Relaxed structures from a DFT study of the aqueous cleavage of the Si-O bond of Si(OSiH3)(OH)2-OH (a cluster model of SiO2) by HO2⁻ (keeping its O-O bond); 3 further explicit waters

They can include metastable forms and fragments. Learned potentials proposed many of the starting structures.

The reactants' complex (13 H, 9 O and 2 Si atoms, charge -1, singlet), relaxed in B3LYP-D4 in a continuum of water:
24
pbc="F F F"
O -2.975 0.657 -0.803
Si -1.45 0.553 -0.17
O -1.462 1.317 1.297
O -0.59 1.471 -1.23
Si 0.746 2.395 -1.447
O -0.884 -0.931 -0.038
O 0.295 -0.221 2.798
O -0.078 -1.546 2.354
O 1.644 -1.297 -0.731
O -2.033 -2.966 -1.314
O 2.566 0.082 1.415
H -3.664 0.137 -0.365
H -0.862 0.896 1.956
H 1.46 2.599 -0.161
H 1.659 1.726 -2.406
H 0.343 3.711 -1.997
H 1.179 -0.077 2.345
H -0.431 -1.365 1.416
H 0.667 -1.159 -0.546
H 1.796 -0.935 -1.616
H -1.597 -2.199 -0.843
H -1.297 -3.49 -1.663
H 2.304 -0.374 0.572
H 2.66 1.017 1.178

The products' complex (13 H, 9 O and 2 Si atoms, charge -1, singlet), relaxed in B3LYP-D4 in a continuum of water:
24
pbc="F F F"
O 1.192 0.909 0.435
Si -0.278 0.342 0.532
O -0.481 -1.047 1.389
O -1.383 1.356 1.195
Si -2.128 2.813 1.07
O -1.097 -3.102 -1.398
O -0.736 0.057 -1.079
O -2.036 -0.593 -1.173
O 1.162 -2.899 0.163
O 2.907 -0.911 -0.371
O 1.509 3.539 0.405
H 1.388 2.544 0.398
H 0.085 -1.796 1.092
H -1.914 3.398 -0.277
H -3.582 2.622 1.295
H -1.596 3.739 2.098
H -0.244 -3.087 -0.901
H -1.758 -1.546 -1.287
H 1.586 -3.661 0.585
H 1.892 -2.266 -0.08
H 3.061 -0.774 -1.318
H 2.285 -0.165 -0.091
H -0.855 -3.323 -2.31
H 1.02 3.851 -0.37

An intermediate (13 H, 9 O and 2 Si atoms, charge -1, singlet), relaxed in B3LYP-D4 in a continuum of water:
24
pbc="F F F"
O 1.003 -0.038 0.283
Si -0.385 -0.994 0.47
O -1.494 -0.553 1.658
O 0.419 -2.113 1.545
Si 0.919 -3.658 1.438
O -0.648 -2.199 -0.67
O -1.334 0.22 -0.536
O -1.103 0.13 -1.963
O 1.264 1.455 -1.969
O 0.425 3.992 -1.21
O -1.621 2.79 0.125
H 1.779 -0.426 0.713
H -1.3 -0.99 2.499
H -0.209 -4.616 1.279
H 1.866 -3.877 0.311
H 1.629 -4.005 2.698
H -0.979 -1.832 -1.507
H 1.335 0.983 -1.104
H -0.265 0.655 -2.091
H 1.046 2.386 -1.728
H 1.025 4.408 -0.573
H -0.317 3.623 -0.663
H -1.504 1.823 -0.095
H -1.551 2.837 1.09
